Compound, Case, Method, Remark, Result
amorphous Ta2O5 with 4.7 OH per nm², "Cl atom (bonded to Hf; accepting an H bond from O; one of 3 alike) of intact adsorbed HfCl4, coverage 0.79 per nm²", HSE06 ΔSCF on r²SCAN+rVV10 geometries, "not checked against measurements; one small patch, and a learned potential made the glass; the surface is metastable, as it has a lower form", Cl 2p3/2 BE shift (reference: Cl attached to Hf in HfCl4 vapor) -3.06 eV
"zinc-blende ZnS(110) with 2/3 ML molecular H2S and 1/3 ML dissociated H2S (SH + H), ML counted per top Zn", "reaction S-H* + WF6 → S-WF5* + HF (first ligand exchange), 1.22 nm² cell", transition-state theory on r²SCAN+rVV10, this method missed its lab check on barriers; the reference surface relaxed to a lower form, "log10[k(300 °C)/s⁻¹], starting from the adsorbed state 5.2; log10[k(400 °C)/s⁻¹], starting from the adsorbed state 6.3"